First-principles data

| Compound | Space group | System | Functional | Remark | Result |
|---|---|---|---|---|---|
| TaWMo2Ge4Si4 | Imm2 | - | PBE | - | N(E) within ~0.4 eV of E_F 0.296 states/eV per atom |
| ordered W0.5Mo0.5Te2 | Pm | neutral vacancy on the W sublattice (site 1 of 2), calculated in a cell of 24 atoms | vdW-DF-C09 | - | N(E) within ~0.4 eV of E_F 0.501 states/eV per atom |
| V2H (vanadium hydride) | I4_1/amd | neutral C interstitial defect, calculated in a cell of 24 atoms | PBEsol | - | N(E) within ~0.4 eV of E_F 0.575 states/eV per atom |
| Nb-Ru-Al compound NbRu2Al | P4/mmm | neutral Ru-on-Nb antisite, calculated in a cell of 32 atoms | PBE | - | N(E) within ~0.4 eV of E_F 0.397 states/eV per atom |
| K-Hg compound KHg2 | Imma | - | r2SCAN | - | N(E) within ~0.4 eV of E_F 0.452 states/eV per atom |
| HfTiGe2Si2 | F222 | - | PW91 | - | N(E) within ~0.4 eV of E_F 0.353 states/eV per atom |
| BP | Fm-3m | - | r2SCAN | - | N(E) within ~0.4 eV of E_F 0.309 states/eV per atom |
| Cu3SbSe4 | I-42m | Ge substituting for Sb, 1 in 4 | SCAN | - | N(E) within ~0.4 eV of E_F 0.387 states/eV per atom |
| LaSbTe | P4/nmm | neutral Sb vacancy, 24-atom cell | r2SCAN | doubtful | N(E) within ~0.4 eV of E_F 0.249 states/eV per atom |
| BeCo2Si (beryllium cobalt silicide) | Fm-3m | neutral Co-on-Be antisite, calculated in a cell of 32 atoms | PW91 | - | N(E) within ~0.4 eV of E_F 0.593 states/eV per atom; spin polarization around the Fermi energy -13.31 %; total spin magnetic moment of the cell 2.096 μB; largest single-site spin moment (m_max) 1.024 μB |
| Sn5C4Ge | Cm | neutral Sn vacancy (site 5 of 5), 30-atom cell | r2SCAN+rVV10 | - | N(E) within ~0.4 eV of E_F 0.252 states/eV per atom |
| ordered Sn0.5Ge0.5 | P2_1/m | neutral interstitial Sn, calculated in a cell of 24 atoms | revPBE | - | N(E) within ~0.4 eV of E_F 0.227 states/eV per atom |
| Mo3SnTe8 (molybdenum tin telluride) | Pm | - | r2SCAN+rVV10 | - | N(E) within ~0.4 eV of E_F 0.445 states/eV per atom |
| ordered W0.5Mo0.5N | P3m1 | - | PBE | - | N(E) within ~0.4 eV of E_F 0.377 states/eV per atom |
| Pt-Al compound Pt3Al7 | Im-3m | - | LDA | doubtful: the k-mesh, or the interpolation on it, may be too coarse | N(E) within ~0.4 eV of E_F 0.257 states/eV per atom |
| Ta-W-Co compound TaWCo6 | P-6m2 | Pt-on-Co substitution (site 1 of 2), 16.7% Pt-doped | r2SCAN | - | N(E) within ~0.4 eV of E_F 0.557 states/eV per atom; spin polarization around the Fermi energy -10.28 %; total spin magnetic moment of the cell 3.017 μB; largest single-site spin moment (m_max) 0.931 μB |